Simulation summary

## Ni5Si2Y2 in P4/mmm
DFT-r2SCAN results
formation energy per atom: -0.57 eV per atom

## CoCuNbRh in F-43m
DFT-r2SCAN results
formation energy per atom: -0.15 eV per atom